Computed values

| crystal | symmetry | case | method | result |
|---|---|---|---|---|
| zinc-blende Ge0.5Si0.5 | F-43m | interstitial P (P_i) | DFT (r2SCAN) | Bader charge on P for defect charge state q = +1 -0.90 e; Bader charge on P for defect charge state q = 0 -0.93 e; Bader charge on P for defect charge state q = -1 -1.24 e |
| InAs | - | interstitial P (P_i) | r2SCAN+rVV10 | Bader charge on P for defect charge state q = +1 -0.43 e |
| InSb | - | interstitial P (P_i) | r2SCAN+rVV10 | Bader charge on P for defect charge state q = +1 -0.65 e |
| 2H-WSe2 | - | interstitial P (P_i) | r2SCAN+rVV10 | Bader charge on P for defect charge state q = +1 -0.31 e; Bader charge on P for defect charge state q = 0 -0.33 e; Bader charge on P for defect charge state q = -1 -0.30 e |
| cubic CaF2 | Fm-3m | substitutional P on the F site (PF) | DFT (r2SCAN) | Bader charge on P for defect charge state q = -2 -1.94 e |
| 3C-SiC | F-43m | substitutional P on the C site (PC) | DFT (r2SCAN) | Bader charge on P for defect charge state q = +1 -2.16 e |
| ferroelectric LiTaO3 | R3c | substitutional P on the Li site (PLi) | DFT (r2SCAN) | Bader charge on P for defect charge state q = +4 3.72 e; Bader charge on P for defect charge state q = +2 2.53 e |
| CuAu-I Ga0.5Al0.5As | - | substitutional P on the Al site (PAl), ordered alloy | DFT (r2SCAN) | Bader charge on P for defect charge state q = +2 -0.11 e; Bader charge on P for defect charge state q = +1 -0.01 e; Bader charge on P for defect charge state q = 0 -0.17 e; Bader charge on P for defect charge state q = -1 -0.28 e |